First-principles data

| Formula | Case | Functional | Remark | Adsorption energy difference from the bare surface (positive if weaker) [eV] |
|---|---|---|---|---|
| N2H4 adsorbed on Ru(0001) precovered with 1.3 dmpd per nm² | 1.59 nm² cell, dmpd: 2,4-dimethylpentadienyl | optB88-vdW//rev-vdW-DF2 | the same calculation in rev-vdW-DF2 missed its lab check on clean surfaces; the clean surface's cell may differ in width | 0.31 |
| MoO2Br2 on the (321) surface of molybdenum precovered with 10.8 oxygen atoms per nm² | simulation cell of 1.11 nm² in the surface plane | r2SCAN+rVV10//rev-vdW-DF2 | the same calculation in rev-vdW-DF2 missed its lab check on clean surfaces; the layer rearranges into a higher form than its reference, and a lower one may exist; an adsorbed state may be short-lived; it may split as it lands | 3.19 |
| N2 on Rh(111) in the presence of preadsorbed Cp (1.9 × 10¹⁴ cm⁻²) | simulation cell of 1.57 nm² in the surface plane | r2SCAN+rVV10//rev-vdW-DF2 | the same calculation in rev-vdW-DF2 missed its lab check on clean surfaces; the slab's lower magnetic state isn't used; the clean surface's cell may differ in width | 0.03 |